Simulation summary

Task: estimate the GGA-PBEsol result for Br5ClLi4Rb2 in C2, monoclinic.
Answer: formation energy -1.76 eV/atom

Q: What does r²SCAN give for PbPd2 in Pnma, orthorhombic (remark: doubtful: it includes the strain energy of another functional's geometry)?
A: The formation energy is -0.25 eV/atom.

Task: estimate the HSE result for As3Ga6N2Sb in Pmm2, orthorhombic (remark: doubtful: it includes the strain energy of another functional's geometry).
Answer: formation energy -0.19 eV/atom

Task: estimate the MS2 result for Pd6AgGa2 in Fmmm (remark: doubtful: it includes the strain energy of another functional's geometry).
Answer: formation energy -0.42 eV/atom

Q: What does MS-PBEl give for Pd3S2Te in R32, rhombohedral (remark: doubtful: it includes the strain energy of another functional's geometry)?
A: The formation energy is -0.15 eV/atom.

Q: What does r²SCAN give for Cu6La2Sr in P6/mmm, hexagonal?
A: The formation energy is -0.13 eV/atom.

Q: What does r2SCAN+rVV10 give for Al2CoTi in R-3m, rhombohedral (remark: doubtful: it includes the strain energy of another functional's geometry)?
A: The formation energy is -0.15 eV/atom.

Q: What does r²SCAN give for BaMoSe3W2 in P21/m, monoclinic?
A: The formation energy is -0.81 eV/atom.

Task: estimate the r²SCAN result for TiTaMoIr in F-43m.
Answer: formation energy -0.65 eV/atom

Task: estimate the GGA-PBEsol result for Y2ScHf3Ir6 in Immm.
Answer: formation energy -0.82 eV/atom

Task: estimate the rev-vdW-DF2 result for In2Mg3Ni2 in R-3m, rhombohedral (remark: doubtful: it includes the strain energy of another functional's geometry).
Answer: formation energy -0.18 eV/atom

Q: What does PET-OMAD-S (machine-learned potential) give for MoV in Fd-3m, cubic?
A: The formation energy is -0.12 eV/atom.

Task: estimate the r²SCAN result for RuFeCoGa in F-43m.
Answer: formation energy -0.23 eV/atom

Q: What does HSE give for Pt8Zr in I4/mmm, tetragonal (remark: doubtful: it includes the strain energy of another functional's geometry)?
A: The formation energy is -0.61 eV/atom.

Task: estimate the HSE result for Ag4CuIn in P3m1, trigonal (remark: doubtful: it includes the strain energy of another functional's geometry).
Answer: formation energy 0.06 eV/atom

Q: What does GGA-PBEsol give for Ga2S4Sb in I4/m, tetragonal?
A: The formation energy is -0.44 eV/atom.

Task: estimate the PET-OMAD-S (machine-learned potential) result for GaLa2Rh in P21/m, monoclinic.
Answer: formation energy -0.69 eV/atom

Task: estimate the r²SCAN result for Ag2O6TeZn2 in C2/m, monoclinic.
Answer: formation energy -1.05 eV/atom

Task: estimate the GGA-PBEsol result for Mg2Cd4S4TeSe in Cm.
Answer: formation energy -0.78 eV/atom

Task: estimate the GGA-PBEsol result for AlGa4Sb3Se3 in Pmm2, orthorhombic.
Answer: formation energy -0.27 eV/atom

Task: estimate the SCAN+rVV10 result for AgAuCl6Fr2 in I4/mmm, tetragonal (remark: doubtful: it includes the strain energy of another functional's geometry).
Answer: formation energy -1.33 eV/atom

Task: estimate the PET-OMat-S (machine-learned potential) result for AsGa3InPSb2 in I212121, orthorhombic.
Answer: formation energy -0.19 eV/atom

Task: estimate the rMS-RPBEl result for Ba3AuAg3 in C2/m (remark: doubtful: it includes the strain energy of another functional's geometry).
Answer: formation energy -0.38 eV/atom

Q: What does r²SCAN give for Pd2Sn3 in P63/mmc, hexagonal?
A: The formation energy is -0.41 eV/atom.